DFT results

compound, symmetry, theory, result, experiment
Na2PSe2S(110) surface, C2/m, r2SCAN+rVV10, surface formation energy 0.25 J/m^2, -
Fe2Si (iron silicide), P-3m1, DFT-r2SCAN, E_form -0.19 eV per atom, Fe2Si (phase not stated): formation enthalpy = -77.9 kJ/mol
La15MoO16Se4S8, Pmm2, r2SCANh, mean atomic volume 20.5 Å³/atom, -
Cu2ReCl6 (copper rhenium chloride), R-3, r2SCAN+rVV10, volumetric mass density 4.59 g/cm3; energy relative to competing phases 26 meV/atom; cohesive energy 3.48 eV per atom, -